Calculated properties

Compound & Space group & System & measured & Theory & Result \\
\hline
CdS & P6$_{3}$mc, hexagonal & cell parameters taken from CdSe & unstrained CdS (P63mc): bulk modulus = 59 GPa & BLYP & bulk modulus 23 GPa \\
O$_{12}$S$_{3}$Sn$_{2}$ & R$\bar{3}$, rhombohedral & under biaxial strain of -2% in the (0001) plane & - & rev-vdW-DF2 & volume 14.4 Å³/atom \\
Cd$_{5}$Se$_{2}$Te$_{3}$ & Cm, monoclinic & - & - & MACE-MPA-0+D3(BJ) (machine-learned potential) & volume 32.4 Å³/atom \\
N$_{6}$Nb$_{4}$TaV & P4/mmm, tetragonal & - & - & GGA-PBEsol & density of states within about 0.4 eV of the Fermi level 0.518 states/eV per atom; spin polarisation near the Fermi level 5.86 %; largest spin moment on one atom 0.751 μB \\